First-principles data

At the LAK + Boltzmann transport with a constant mean free path level, cubic antiperovskite AuCa<sub>3</sub>N (r2SCAN-relaxed structure) (remark: not checked against measurements) shows a [ρ(B) − ρ(0)]/ρ(0) (orbital, B ⊥ J, mean of three axes, Bλ = 100 T nm) of 0.92 %, a [ρ(B) − ρ(0)]/ρ(0) (orbital, B ⊥ J, mean of three axes, Bλ = 1000 T nm) of 33 %, an orbital contribution to the longitudinal magnetoresistance at Bλ = 100 T nm, averaged over x, y and z of 0.27 % and an orbital contribution to the longitudinal magnetoresistance at Bλ = 1000 T nm, averaged over x, y and z of 5.8 %.
At the r²SCAN+rVV10 level, HNMe2 adsorbed on bare C54-TiSi2(001) (coverage 0.64 per nm², intact) (remark: the thin slab distorts; the surface is metastable, as it has a lower form) shows a substrate deformation energy E<sub>def</sub>,sub of 0.10 eV, a deformation energy of the adsorbate of 0.04 eV, an interaction energy of the deformed adsorbate and surface of -1.62 eV and a non-local van der Waals contribution to the adsorption energy of -0.28 eV.